Calculated properties

PBEsol gives B on Si's site in NiSi2 (space group Fm-3m) (remark: not checked against measurements) an isotropic principal value of the elastic dipole (positive if it expands the crystal) of -8.3 eV. HSE06 ΔSCF on r2SCAN+rVV10 geometries predicts that a C atom (in CH5AlN; bonded to 3 H and Al) of the adsorbed product of the step O-AlMe2* + NH3 → O-AlMe(NH2)* + CH4 (earlier: AlMe3 monomer binds at O-H and loses Me as CH4) on silanol-terminated SiO2 (α-cristobalite, (101) face) with 4.9 single ≡Si–OH sites per nm² (coverage 0.61 per nm²) (remark: its lab check passed, but had no case like this; the product may have lower forms) has a core-level C 1s binding energy (from the vacuum level of the adsorbate-free surface, calibrated to one measured line) of 289.09 eV. RPBE//r2SCAN+rVV10 gives a full inhibitor layer of acetylacetone (enol) (bound by Hacac → C5H7O2* + ½ H2) on bare Ru(0001) (1.57 nm² cell, 2.5 molecules per nm²) (remark: r2SCAN+rVV10 missed its lab check on layers' densities and losses) a mean reaction energy per molecule of 0.47 eV and a reaction energy of putting back the most weakly held molecule of 0.75 eV. HSE06 on r2SCAN geometries predicts that an O atom (bonded to 1 Ga and 2 Zn; 3.54 Å from the defect) at an O vacancy (charge 0; the missing O was bonded to 2 In and 1 Ga; nearest metals In at 1.7 Å, In at 1.8 Å, Ga at 2.4 Å, Ga at 3.5 Å and In at 3.7 Å) in amorphous InGaZnO4 generated with a cooling rate of 270 K/ps (remark: such values missed their lab check; a learned potential made the glass; includes a lasting rearrangement of the glass) has a quadrupole coupling C_Q of ¹⁷O of 5.67 MHz. optB88-vdW//rev-vdW-DF2 gives cyclo[CH2CH2CH2CH2CH2CH2] adsorbed on Mo(321) (remark: the same calculation in rev-vdW-DF2 missed its lab check) an adsorption energy (negative if bound) of -0.77 eV and a formation energy (against CH4(g) and H2(g)) of 3.06 eV. ωB97M-V/SMD//B3LYP-D4 gives the second transition state in the aqueous cleavage of the Mo-O bond of MoO2(OH)-OMoO2OH (a cluster model of MoO3) by HO2⁻ (keeping its O-O bond) (3 further explicit waters, etchant at 1 mol/L, a path on which the metal first binds the new group; at this point: H transfer) a Mo-O Wiberg bond order (bond to the leaving group) of 0.59, an intrinsic atomic orbital charge on the central Mo of 1.90 e and an intrinsic atomic orbital charge on the leaving O of -0.87 e. r2SCAN with HSE06 band edges gives indium substituting for germanium (In_Ge) in rutile germanium dioxide (space group #136) (with the pure elements as reservoirs) (remark: not checked against measurements) a formation energy with Fermi level in mid gap of 1.97 eV and a most stable charge with Fermi level in mid gap of -1 e. harmonic transition-state theory on rev-vdW-DF2 predicts that the reaction Ti(CH3CH(CH3)O)2(NH3)* → Ti(CH3CH(CH3)OH)(CH3CH(CH3)O)(NH2)* on N/Ti-terminated TiN(100) (remark: this method missed its lab check on barriers) has a log10 of the forward rate constant in s⁻¹ (200 °C) of 2.1, a log10 of the forward rate constant in s⁻¹ (300 °C) of 3.9, a log10 of the forward rate constant in s⁻¹ (400 °C) of 5.1 and a log10 of the backward rate constant in s⁻¹ (300 °C) of 11.3. r2SCAN+rVV10 predicts that O2 adsorbed on bare Cu(100) (coverage 0.99 per nm², intact) has a deformation energy of the surface of 0.16 eV, a deformation energy of the adsorbate of 1.80 eV, an interaction energy of the deformed adsorbate and surface of -4.01 eV, a nonlocal dispersion term of the adsorption energy of -0.18 eV, a zero-point energy change on adsorption of 0.05 eV and a highest harmonic wavenumber of the adsorbate of 678 cm-1. HSE06 gives Cu substitutional at the S site of freestanding single-layer 2H-MoS2 (remark: a lower bound, as the guest's own compounds aren't counted; not checked against measurements) a formation energy when neutral (Mo-rich, with Cu from fcc Cu) of 1.92 eV and a formation energy when neutral (S-rich, with Cu from fcc Cu) of 3.38 eV. transition-state theory on HSE06-D3(BJ)//r2SCAN+rVV10 gives the etch step NF3(g) → 2 F (each on 1 W) + NF (on 1 O) (NF3 breaking its N-F bond) on clean m-WO3(001) (1.08 nm² cell) (remark: not checked against measurements) a log10 of the rate of crossing the barrier in s⁻¹ (from the gas at 1 Torr, per free site, 25 °C) of -18.4, a log10 of the rate of crossing the barrier in s⁻¹ (from the gas at 1 Torr, per free site, 250 °C) of -10.0, a log10 of the rate of crossing the barrier in s⁻¹ (from the gas at 1 Torr, per free site, 600 °C) of -5.3, a log10 of the rate constant of crossing the barrier in s⁻¹ (from the adsorbed state, 25 °C) of -11.9, a log10 of the rate constant of crossing the barrier in s⁻¹ (from the adsorbed state, 250 °C) of -1.5 and a log10 of the rate constant of crossing the barrier in s⁻¹ (from the adsorbed state, 600 °C) of 4.1. HSE06 ΔSCF on r2SCAN+rVV10 geometries predicts that a Cl atom (bonded to Hf, and to 2 Hf of the surface) of intact adsorbed HfCl4 on clean m-HfO2(-111) (coverage 0.76 per nm²) (remark: not checked against measurements; partly dissociated, with a bond stretched by over 18%) has a core-level Cl 2p3/2 binding-energy shift (relative to Cl bonded to Hf in gaseous HfCl4) of -2.32 eV. r2SCAN+rVV10 predicts that an unsupported (011) nanosheet comprising 8 cationic layers of orthorhombic Pca21-ZrO2 (polar axis c, with 2 × (F⁻ added on the positive face and O replaced by F on the negative face) per 38 Å² cell) (remark: not checked against measurements) has an energy of the crystal that it was cut from relative to the bulk monoclinic (P21/c) phase of 34.8 meV per cation. ωB97X-D3(BJ) predicts that the pre-reactive complex for MoOCl4 + cyclo-(OSiH2OSiH2OSiH2OSiH2) → MoO(OSiH2OSiH2OSiH2OSiH2Cl)Cl3 (gas phase) (singlet; second reactant: a molecular model of a siloxane ring of four Si; surface modeled: silica) has a Si-Cl distance (bond that the reaction forms) of 3.28 Å and a Si-Cl Mayer bond order (bond that the reaction forms) of 0.04. harmonic transition-state theory on r2SCAN+rVV10//rev-vdW-DF2 predicts that the surface reaction CH3CHCH2_ads → CH3CCH2_ads + H_ads on RhAl(110), Al/Rh termination (remark: the same calculation in rev-vdW-DF2 missed its lab check on barriers) has a log10 of the forward rate constant in s⁻¹ (200 °C) of 5.4, a log10 of the forward rate constant in s⁻¹ (300 °C) of 6.6, a log10 of the forward rate constant in s⁻¹ (400 °C) of 7.5, a log10 of the backward rate constant in s⁻¹ (300 °C, per site at unit coverages) of 8.7 and a log10 of the reaction probability per collision from the gas (300 °C) of -0.6. r2SCAN ΔSCF on r2SCAN+rVV10 geometries gives a Co atom (bonded to 3 C and N, and to Si of the surface) of intact adsorbed Co(CO)3(NO) on bare Si(100) p(2×2) surface with tilted dimers (coverage 0.85 per nm²) (remark: its lab check passed, but had no case like this; its calibration, in a metal, may not carry over; less sure for a transition metal in a compound) a core-level Co 2p3/2 binding energy (from the vacuum level of the adsorbate-free surface, calibrated to one measured line) of 785.26 eV.